Computed values

[HSE03] IrTi3 in Immm, (010) slab, 8.8 Å film: work function = 4.48 eV
[DFT-HSE06] ZnCa in R-3m, (11-20) slab, 10.9 Å film: work function = 3.21 eV
[DFT-r2SCAN] AlGa4La5 in P4/mmm, (110) slab, 10.5 Å film: work function = 2.73 eV
[DFT-HSE06] RhCoCuAl3 in Amm2, (010) surface, 4.1 Å film: work function = 4.73 eV
[HISS] Ru3Nb2Ti in P-3m1, (10-10) slab, 15.2 Å film (remark: doubtful: the cells may differ in a second way, such as a distortion that only some of them made, so their differences needn't come from the stated change): work function = 3.53 eV
[DFT-HSE06] Cu2AgCo3 in P3m1, (11-20) slab, 6.4 Å film (remark: doubtful: the run may have ended in a false, metastable or unconverged electronic or spin state): work function = 4.13 eV
[GAM] La6PAs5 in C2/m, (010) slab, 19.4 Å film: work function = 3.36 eV
[DFT-HSE06] Pd2Pt4Mg2B, (101)-oriented film, about 9 Å thick ({111} on the underlying cubic axes), with Hg for the outermost Mg: work function = 5.08 eV
[r²SCAN+SOC] V4Pt5Au in P4/mmm, (110) surface, 5.7 Å film: work function = 4.93 eV
[DFT-PBEsol] InPdPtCa in F-43m, (110) slab, 9.4 Å film (remark: doubtful): work function = 3.20 eV
[DFT-HSE06] NbWS2Te2, P substituting for S (next to 2 Nb and 1 W) in a sheet, 1 in 12 (remark: doubtful: the cells may differ in a second way, such as a distortion that only some of them made, so their differences needn't come from the stated change): work function = 5.02 eV
[DFT-HSE06] InLa2 in Pnma, (010) slab, 8.3 Å film: work function = 3.22 eV